First-principles data

NaC2N3 (space group P21/c) | r²SCAN | nearest neighbours (C–N) 1.17 Å | nearest neighbours (Na–N) 2.38 Å
Hf2ZrZn9 (space group R-3m) | r²SCAN | nearest neighbours (Zn–Zn) 2.52 Å | nearest neighbours (Hf–Zn) 2.93 Å | nearest neighbours (Zr–Zn) 2.98 Å
PtSbAs (space group #198) | r²SCAN | nearest neighbours (Pt–As) 2.55 Å | nearest neighbours (Sb–As) 2.61 Å
La2Ni5Pt5 (space group Pmmm) | r²SCAN | nearest neighbours (Ni–Ni) 2.43 Å | nearest neighbours (Ni–Pt) 2.53 Å | nearest neighbours (La–Ni) 2.98 Å